Computed values

## the first intermediate in the aqueous cleavage of the Si-N bond of Si(NH2)F2-NHSiH3 (a cluster model of silicon nitride) by HF, 3 further explicit waters, etchant at 1 mol/L, associative path; at this point: adduct
ωB97M-V/SMD//B3LYP-D4 results
Wiberg bond order between the central Si and the leaving N: 0.80
IAO partial charge of the central Si: 1.95 e
partial charge on the leaving nitrogen from intrinsic atomic orbital analysis: -1.19 e

## third transition state in the aqueous cleavage of the Si-N bond of SiF-NH at a corner of the cage Si4(NH)6, whose other corners bear H (a cluster model of silicon nitride) by OH⁻, 3 further explicit waters, etchant at 1 mol/L, associative path; at this point: Si-N breaks
ωB97M-V/SMD//B3LYP-D4 results
Wiberg bond order between the central Si and the leaving N: 0.23
IAO partial charge of the central Si: 1.83 e
partial charge on the leaving nitrogen from intrinsic atomic orbital analysis: -1.00 e

## second intermediate in the aqueous cleavage of the Si-N bond of SiCl(OH)2-NHSiH3 (a cluster model of nitride with leftover Cl) by HF, 3 further explicit waters, etchant at 1 mol/L, associative path; at this point: adduct
ωB97M-V/SMD//B3LYP-D4 results
Wiberg bond order between the central Si and the leaving N: 0.43
IAO partial charge of the central Si: 1.79 e
partial charge on the leaving nitrogen from intrinsic atomic orbital analysis: -0.94 e
WBI(Si–F, new bond): 0.59

## fourth transition state in the aqueous cleavage of the Si-N bond of Si(OSiH3)(NH2)2-NHSiH3 (a cluster model of silicon oxynitride) by H3PO4, 3 further explicit waters, etchant at 1 mol/L, associative path; at this point: H transfer
ωB97M-V/SMD//B3LYP-D4 results
Wiberg bond order between the central Si and the leaving N: 0.60
IAO partial charge of the central Si: 1.74 e
partial charge on the leaving nitrogen from intrinsic atomic orbital analysis: -1.09 e

## second TS of Si-N bond scission by H3PO4 in aqueous solution (Si(NH2)F2-N(SiH3)2 cluster model of silicon nitride), 3 further explicit waters, etchant at 1 mol/L, associative path; at this point: 2 H transfers
ωB97M-V/SMD//B3LYP-D4 results
Wiberg bond order between the central Si and the leaving N: 0.74
IAO partial charge of the central Si: 1.88 e
partial charge on the leaving nitrogen from intrinsic atomic orbital analysis: -1.33 e

## fourth transition state in the aqueous cleavage of the Si-N bond of Si(NH2)2(OH)-NHSiH3 (a cluster model of silicon nitride) by HF, 3 further explicit waters, etchant at 1 mol/L, associative path; at this point: Si-F forms
ωB97M-V/SMD//B3LYP-D4 results
Wiberg bond order between the central Si and the leaving N: 0.72
IAO partial charge of the central Si: 1.80 e
partial charge on the leaving nitrogen from intrinsic atomic orbital analysis: -1.20 e
Wiberg bond order (WBO) of the forming silicon–fluorine bond: 0.13

## fifth transition state in the aqueous cleavage of the Si-N bond of SiF3-NHSiH3 (a cluster model of silicon nitride) by H2F3⁻, 3 further explicit waters, etchant at 1 mol/L, associative path; at this point: Si-N breaks
ωB97M-V/SMD//B3LYP-D4 results
Wiberg bond order between the central Si and the leaving N: 0.05
IAO partial charge of the central Si: 2.04 e
partial charge on the leaving nitrogen from intrinsic atomic orbital analysis: -1.02 e

## the fourth transition state in the aqueous cleavage of the Si-N bond of Si(NH2)2-NH in the ring Si(NH2)2NH(SiH2NH)2 (a cluster model of silicon nitride) by HF, 3 further explicit waters, etchant at 1 mol/L, associative path; at this point: Si-N breaks
ωB97M-V/SMD//B3LYP-D4 results
Wiberg bond order between the central Si and the leaving N: 0.20
IAO partial charge of the central Si: 1.81 e
partial charge on the leaving nitrogen from intrinsic atomic orbital analysis: -0.99 e

## fourth transition state in the aqueous cleavage of the Si-N bond of Si(NH2)2(OH)-NHSiH3 (a cluster model of silicon nitride) by H2O2 (keeping its O-O bond), 3 further explicit waters, etchant at 1 mol/L, associative path; at this point: Si-N breaks
ωB97M-V/SMD//B3LYP-D4 results
Wiberg bond order between the central Si and the leaving N: 0.19
IAO partial charge of the central Si: 1.77 e
partial charge on the leaving nitrogen from intrinsic atomic orbital analysis: -0.98 e

## third transition state in the aqueous cleavage of the Si-N bond of Si(NHSiH3)2F-NHSiH3 (a cluster model of silicon nitride) by water (helped by ethylenediamine), 3 further explicit waters, etchant at 1 mol/L, associative path; at this point: H transfer
ωB97M-V/SMD//B3LYP-D4 results
Wiberg bond order between the central Si and the leaving N: 0.56
IAO partial charge of the central Si: 1.76 e
partial charge on the leaving nitrogen from intrinsic atomic orbital analysis: -1.02 e

## the fifth transition state in the aqueous cleavage of the Si-N bond of Si(NH2)2F-NHSiH3 (a cluster model of silicon nitride) by water, 4 further explicit waters, in pure water, associative path; at this point: H transfer
ωB97M-V/SMD//B3LYP-D4 results
Wiberg bond order between the central Si and the leaving N: 0.41
IAO partial charge of the central Si: 1.82 e
partial charge on the leaving nitrogen from intrinsic atomic orbital analysis: -0.93 e

## third intermediate in the aqueous cleavage of the Si-N bond of Si(NH2)F2-NH2 (a cluster model of silicon nitride) by HF with H3O⁺, 3 further explicit waters, etchant at 1 mol/L, its parts already together, associative path; at this point: adduct
ωB97M-V/SMD//B3LYP-D4 results
Wiberg bond order between the central Si and the leaving N: 0.53
IAO partial charge of the central Si: 2.03 e
partial charge on the leaving nitrogen from intrinsic atomic orbital analysis: -0.78 e

## third transition state in the aqueous cleavage of the Si-N bond of Si(OSiH3)3-NHSiH3 (a cluster model of silicon oxynitride) by F⁻, 3 further explicit waters, etchant at 1 mol/L, associative path; at this point: Si-F forms
ωB97M-V/SMD//B3LYP-D4 results
Wiberg bond order between the central Si and the leaving N: 0.40
IAO partial charge of the central Si: 1.83 e
partial charge on the leaving nitrogen from intrinsic atomic orbital analysis: -0.93 e
Wiberg bond order (WBO) of the forming silicon–fluorine bond: 0.11

## first saddle point along the Si–N bond-breaking path for Si(CH3)(OH)2-NHSiH3 (SiCN cluster model) + F⁻ in water, 3 further explicit waters, etchant at 1 mol/L, associative path; at this point: Si-F forms
ωB97M-V/SMD//B3LYP-D4 results
Wiberg bond order between the central Si and the leaving N: 0.72
IAO partial charge of the central Si: 1.76 e
partial charge on the leaving nitrogen from intrinsic atomic orbital analysis: -1.17 e
Wiberg bond order (WBO) of the forming silicon–fluorine bond: 0.20

## sixth intermediate in the aqueous cleavage of the Si-N bond of Si(NH2)3-NHSiH3 (a cluster model of silicon nitride) by water (helped by H2SO4), 3 further explicit waters, etchant at 1 mol/L, its parts already together, associative path; at this point: adduct
ωB97M-V/SMD//B3LYP-D4 results
Wiberg bond order between the central Si and the leaving N: 0.48
IAO partial charge of the central Si: 1.74 e
partial charge on the leaving nitrogen from intrinsic atomic orbital analysis: -0.95 e

## TS3 for Si–N cleavage in Si(NH2)3-NHSiH3 (Si3N4 cluster model) by H2PO4⁻ in water, 3 further explicit waters, etchant at 1 mol/L, associative path; at this point: Si-N breaks
ωB97M-V/SMD//B3LYP-D4 results
Wiberg bond order between the central Si and the leaving N: 0.12
IAO partial charge of the central Si: 1.79 e
partial charge on the leaving nitrogen from intrinsic atomic orbital analysis: -1.00 e

## first TS on the Si-N cleavage pathway for OH⁻ attack on the silicon nitride model cluster Si(NH2)2F-NHSiH3 (solvent: water), 3 further explicit waters, etchant at 1 mol/L, associative path; at this point: Si-O forms
ωB97M-V/SMD//B3LYP-D4 results
Wiberg bond order between the central Si and the leaving N: 0.77
IAO partial charge of the central Si: 1.83 e
partial charge on the leaving nitrogen from intrinsic atomic orbital analysis: -1.20 e
Wiberg bond order (WBO) of the forming silicon–oxygen bond: 0.11

## fourth intermediate in the aqueous cleavage of the Si-N bond of Si(NHSiH3)F2-NHSiH3 (a cluster model of silicon nitride) by water (helped by H3PO4), 3 further explicit waters, etchant at 1 mol/L, associative path; at this point: adduct
ωB97M-V/SMD//B3LYP-D4 results
Wiberg bond order between the central Si and the leaving N: 0.49
IAO partial charge of the central Si: 1.87 e
partial charge on the leaving nitrogen from intrinsic atomic orbital analysis: -0.93 e

## third transition state in the aqueous cleavage of the Si-N bond of Si(NH2)2F-NH2 (a cluster model of silicon nitride) by F⁻, 3 further explicit waters, etchant at 1 mol/L, associative path; at this point: Si-F forms
ωB97M-V/SMD//B3LYP-D4 results
Wiberg bond order between the central Si and the leaving N: 0.40
IAO partial charge of the central Si: 1.80 e
partial charge on the leaving nitrogen from intrinsic atomic orbital analysis: -0.76 e
Wiberg bond order (WBO) of the forming silicon–fluorine bond: 0.19

## second reaction intermediate for cleavage of the Si–N bond in Si(NH2)2F-NHSiH3 (silicon nitride cluster model) by H2PO4⁻ in aqueous solution, 3 further explicit waters, etchant at 1 mol/L, associative path; at this point: adduct
ωB97M-V/SMD//B3LYP-D4 results
Wiberg bond order between the central Si and the leaving N: 0.46
IAO partial charge of the central Si: 1.83 e
partial charge on the leaving nitrogen from intrinsic atomic orbital analysis: -0.94 e
WBI(Si–O, new bond): 0.68

## the third intermediate in the aqueous cleavage of the Si-N bond of Si(NH2)2(OH)-NHSiH3 (a cluster model of silicon nitride) by water (helped by H3PO4), 3 further explicit waters, etchant at 1 mol/L, associative path; at this point: adduct
ωB97M-V/SMD//B3LYP-D4 results
Wiberg bond order between the central Si and the leaving N: 0.67
IAO partial charge of the central Si: 1.75 e
partial charge on the leaving nitrogen from intrinsic atomic orbital analysis: -1.19 e

## the fourth transition state in the aqueous cleavage of the Si-N bond of Si(NH2)2F-NHSiH3 (a cluster model of silicon nitride) by water, 1 further explicit water, in pure water, associative path; at this point: Si-N breaks
ωB97M-V/SMD//B3LYP-D4 results
Wiberg bond order between the central Si and the leaving N: 0.14
IAO partial charge of the central Si: 1.83 e
partial charge on the leaving nitrogen from intrinsic atomic orbital analysis: -0.99 e

## intermediate in the aqueous cleavage of the Si-N bond of Si(OH)3-N(SiH3)2 (a cluster model of silicon nitride) by water (helped by NH3), 3 further explicit waters, etchant at 1 mol/L, associative path; at this point: adduct
ωB97M-V/SMD//B3LYP-D4 results
Wiberg bond order between the central Si and the leaving N: 0.67
IAO partial charge of the central Si: 1.81 e
partial charge on the leaving nitrogen from intrinsic atomic orbital analysis: -1.33 e

## the first transition state in the aqueous cleavage of the Si-N bond of Si(OH)3-NH2 (a cluster model of silicon nitride) by water (helped by NH4⁺), 3 further explicit waters, etchant at 1 mol/L, associative path; at this point: Si-O forms and H transfer
ωB97M-V/SMD//B3LYP-D4 results
Wiberg bond order between the central Si and the leaving N: 0.44
IAO partial charge of the central Si: 1.85 e
partial charge on the leaving nitrogen from intrinsic atomic orbital analysis: -0.77 e
Wiberg bond order (WBO) of the forming silicon–oxygen bond: 0.35

## first transition state for Si-N bond breaking in silicon nitride wet etching (cluster model Si(OH)3-NH2, aqueous, H2O attack assisted by H3PO4), 3 further explicit waters, etchant at 1 mol/L, associative path; at this point: Si-O forms
ωB97M-V/SMD//B3LYP-D4 results
Wiberg bond order between the central Si and the leaving N: 0.55
IAO partial charge of the central Si: 1.91 e
partial charge on the leaving nitrogen from intrinsic atomic orbital analysis: -0.78 e
Wiberg bond order (WBO) of the forming silicon–oxygen bond: 0.08

## third activated complex formed as HF breaks the Si–N bond of Si(OH)2F-NHSiH3 (a cluster mimicking silicon nitride) in aqueous solution, 3 further explicit waters, etchant at 1 mol/L, associative path; at this point: Si-N breaks
ωB97M-V/SMD//B3LYP-D4 results
Wiberg bond order between the central Si and the leaving N: 0.23
IAO partial charge of the central Si: 1.98 e
partial charge on the leaving nitrogen from intrinsic atomic orbital analysis: -0.97 e

## third activated complex formed as H3PO4 breaks the Si–N bond of Si(NH2)3-NHSiF3 (a cluster mimicking silicon nitride) in aqueous solution, 3 further explicit waters, etchant at 1 mol/L, associative path; at this point: H transfer
ωB97M-V/SMD//B3LYP-D4 results
Wiberg bond order between the central Si and the leaving N: 0.49
IAO partial charge of the central Si: 1.72 e
partial charge on the leaving nitrogen from intrinsic atomic orbital analysis: -1.13 e

## sixth transition state in the aqueous cleavage of the Si-N bond of Si(NH2)(OH)2-NH2 (a cluster model of silicon nitride) by OH⁻, 3 further explicit waters, etchant at 1 mol/L, associative path; at this point: Si-N breaks
ωB97M-V/SMD//B3LYP-D4 results
Wiberg bond order between the central Si and the leaving N: 0.24
IAO partial charge of the central Si: 1.78 e
partial charge on the leaving nitrogen from intrinsic atomic orbital analysis: -0.79 e

## fourth transition state in the aqueous cleavage of the Si-N bond of Si(NH2)3-NH2 (a cluster model of silicon nitride) by water (helped by HF), 3 further explicit waters, etchant at 1 mol/L, associative path; at this point: Si-N breaks
ωB97M-V/SMD//B3LYP-D4 results
Wiberg bond order between the central Si and the leaving N: 0.11
IAO partial charge of the central Si: 1.80 e
partial charge on the leaving nitrogen from intrinsic atomic orbital analysis: -0.85 e

## fourth transition state in the aqueous cleavage of the Si-N bond of Si(NH2)2F-NHSiH3 (a cluster model of silicon nitride) by HF, 6 further explicit waters, etchant at 1 mol/L, associative path; at this point: 2 H transfers
ωB97M-V/SMD//B3LYP-D4 results
Wiberg bond order between the central Si and the leaving N: 0.67
IAO partial charge of the central Si: 1.84 e
partial charge on the leaving nitrogen from intrinsic atomic orbital analysis: -1.20 e

## fourth transition state in the aqueous cleavage of the Si-N bond of Si(NH2)3-NHSi(CH3)3 (a cluster model of SiCN) by water, 3 further explicit waters, in pure water, associative path; at this point: Si-N breaks
ωB97M-V/SMD//B3LYP-D4 results
Wiberg bond order between the central Si and the leaving N: 0.17
IAO partial charge of the central Si: 1.74 e
partial charge on the leaving nitrogen from intrinsic atomic orbital analysis: -0.97 e

## second transition state in the aqueous cleavage of the Si-N bond of SiF3-NH2 (a cluster model of silicon nitride) by F⁻, 3 further explicit waters, etchant at 1 mol/L, associative path; at this point: Si-O forms
ωB97M-V/SMD//B3LYP-D4 results
Wiberg bond order between the central Si and the leaving N: 0.70
IAO partial charge of the central Si: 1.99 e
partial charge on the leaving nitrogen from intrinsic atomic orbital analysis: -1.01 e
Wiberg bond order (WBO) of the forming silicon–oxygen bond: 0.10